First-principles data

VASP (PBE+U) predicts that Al₂₁Ga₉In₆N₃₆ doped with carbon has a level above the valence edge of 1.199 eV, a log10 of the hole capture coefficient of -11.1 cm³/s, a DLTS peak temperature of 686 K and a radiative electron capture coefficient of 0.223 10⁻¹³ cm³/s. VASP (PBE+U) predicts that Al₁₇Ga₁₉N₃₆ doped with calcium has a level above the valence edge of 0.9893 eV, a log10 of the hole capture coefficient of -6.69 cm³/s, a luminescence energy of 2.75 eV and a radiative electron capture coefficient of 0.188 10⁻¹³ cm³/s. VASP (HSE06 on PBE+U geometries) gives a 20 nm layer of Ga₁₇In₁₉N₃₆:Mg a level above the valence edge of 0.1122 eV and a log10 of the SRH lifetime of -4.51 s. VASP (PBE+U) predicts that the Li–O complex in 30-nm-thick Al₁Ga₁₇In₁₈N₃₆ has a level above the valence edge of 0.6955 eV, a barrier to electron capture of 0.0783 eV and a log10 of the SRH lifetime of -8.88 s.